DFT results

At the HISS level, one Cl atom replacing one O atom in amorphous In-Ga oxide (In:Ga atomic ratio 1:2) (at the oxygen site bound to gallium at 1.84 and 1.88 Å and to indium at 2.17 Å before defect formation) (remark: a learned potential made the glass; not checked against measurements; one site in one model; may include the glass's own relaxation) shows a Fermi level, counted upwards from the conduction band minimum, at which the ion takes two electrons and parts into a neutral O vacancy and a distant ion (charge +1) of 0.41 eV. According to r²SCAN, an O-vacancy defect close to the Al$_2$O$_3$-on-InP(001) interface (InP termination: In) (3.3 Å into the amorphous Al2O3 from interface 2, the lower cation-terminated (001) face of InP against Al2O3, at a site bonded to 3 Al, Fermi level at the VBM of InP, against O2 molecules) (remark: one site in one model; a nearby site is lower; a lower state of another sort isn't counted; includes a wider rearrangement of the stack; a lower structure may be missing; not checked against measurements) has a defect formation energy in charge state +2 of 4.37 eV. According to DD-PBE0 + transition-state theory with r2SCAN prefactors, interstitial O in amorphous In-Ga oxide (In:Ga = 2:1) (mean over sites) (remark: a learned potential made the glass; not checked against measurements; it may sooner change its charge at most sites; a lower hop is often missed) has a log10 of the lowest-barrier hop rate per second, charge 0, O-O bond passing to another pair of O, at 100 °C of -5.6, a log10 of the lowest-barrier hop rate per second, charge 0, O-O bond passing to another pair of O, at 250 °C of -0.3 and a log10 of the lowest-barrier hop rate per second, charge 0, O-O bond passing to another pair of O, at 400 °C of 2.7. According to r2SCAN on HSE06 geometries, Al-site Zr adjacent to Al-site Y in sapphire (Al$_2$O$_3$) (charge 0, spin 1/2, about C3 symmetry, nucleus: Y with 6 O at 2.08 to 2.28 Å, part of the defect, 2.86 Å from the atom with the most spin) (remark: hardly checked against measurements for such a metal; the isotropic part lacks core polarization) has an isotropic hyperfine constant a of yttrium-89 of -5.32 MHz and a ⁸⁹Y dipolar hyperfine coupling constant T (A∥ = A$_{iso}$ + 2T) of -0.80 MHz.